Within PET-OMat-S (machine-learned potential), PtRuNi2Si2Ge2 (P1) (2 + 2 superlattice) is found to have an atomic volume of 14.2 Å^3/atom. Within mBJ, ZrHfO4 (Cmmm) is found to have a hole eff. mass (directional harmonic avg.) of 2.250 m₀. Within PET-OMat-S (machine-learned potential), CdHgS2 (P3m1) is found to have an E_form of -0.38 eV atom⁻¹. Within GGA-PBEsol, FeB-type TiSi (Pnma) is found to have a density of states N(E) averaged over approximately EF ± 0.4 eV of 0.401 states/eV per atom. A nanosheet of WS2 (two layers, turned 180°, S over S) was studied in PBE+D3(BJ), where its CBM depth below vacuum equals 3.81 eV. Within PBE+D3(BJ), a nanosheet of CdI2 is found to have a calculated band gap of 2.43 eV. Within MACE-MPA-0 (machine-learned potential), HfZrCr2C2N2 (P3m1) (2 + 2 superlattice) is found to have an atomic volume of 10.5 Å^3/atom. LaPd2Sb2 (P4/nmm) was studied in optB88-vdW, where its atomic volume equals 24.0 Å^3/atom. A nanosheet of ZrSSe (two layers, parallel, Se over Se) was studied in LDA (remark: doubtful), where its CBM depth below vacuum equals 5.44 eV. PtPdTe2Se2 (P2) (2 + 2 superlattice) was studied in PBE+D3(BJ), where its calculated band gap equals 0.00 eV. A nanosheet of Bi2SeTe2 (two layers, parallel, Te over Se) was studied in HSE06, where its CBM depth below vacuum equals 4.46 eV. Within PET-OMat-S (machine-learned potential), GaAlNAs (P3m1) is found to have an E_form of -0.26 eV atom⁻¹. Within GGA-PBE, Fe2MnCoB4 (Pm) (1 + 1 superlattice) is found to have an E_form of -0.39 eV atom⁻¹. Within LDA, hcp Hf (P63/mmc) is found to have a density of states N(E) averaged over approximately EF ± 0.4 eV of 0.948 states/eV per atom, a directionally averaged bare plasma frequency of 4.138 eV, a ħω_p,ab of 4.079 eV, an intraband plasma energy for polarisation parallel to the c axis of 4.252 eV, a directionally averaged resistivity–mean free path product of 13.72 10⁻¹⁶ Ω m² and a resistivity–mean free path product in the basal plane of 15.03 10⁻¹⁶ Ω m². AlInGa4P6 (P3m1) (1 + 1 superlattice) was studied in GGA-PBEsol, where its hole eff. mass (directional harmonic avg.) equals 0.299 m₀. A nanosheet of InGaSTe was studied in PET-OMat-S+D3(BJ) (machine-learned potential), where its E_form equals -0.37 eV atom⁻¹.